DFT results

## tetragonal MgSn<sub>3</sub>O<sub>4</sub> in #99, under 1 GPa pressure
rev-vdW-DF2 results
electron effective mass: 0.44 m₀

## orthorhombic LaPdGa<sub>2</sub> in #65
DFT (PBE) results
longest center-to-vertex distance in the Ga coordination polyhedron: 2.601 Å

## orthorhombic TiW in #65, uniaxial [001] strain of +1.2%
DFT (PBE) results
density of electronic states g(E) within roughly 0.2 eV on either side of the Fermi level: 1.427 states/eV per atom
⟨v<sub>F</sub>⟩: 3.921 10⁵ m/s
strain energy per atom: 1.195 meV per atom
uniaxial stress (+ tensile, − compressive): 2.218 GPa

## orthorhombic CrNb<sub>2</sub>CN<sub>2</sub> in #44
DFT-LDA results
density of electronic states g(E) within roughly 0.2 eV on either side of the Fermi level: 0.470 states/eV per atom
spin polarisation near the Fermi level: 4.53 %
highest spin moment of any atom: 1.640 Bohr magnetons

## MgZn3O4 in P3m1
DFT (PBEsol) results
average volume per atom: 11.9 Å^3/atom

## Na2Zn3Te4 in P-43m, +1% biaxial strain in the (111) plane, other dimensions held
DFT-LDA results
reciprocal of the direction-averaged inverse hole effective mass: 0.227 m₀
strain energy per atom: 1.138 meV per atom
mean in-plane stress (negative in compression): 0.775 GPa

## orthorhombic BPS<sub>4</sub> in #23
rev-vdW-DF2 results
remark: without LO-TO splitting
top zone-centre optical mode: 713 cm-1

## rhombohedral Li<sub>2</sub>NbOsO<sub>6</sub> in #146, (0001)-plane biaxial strain: -2.4%
DFT (PBEsol) results
density of electronic states g(E) within roughly 0.2 eV on either side of the Fermi level: 0.604 states/eV per atom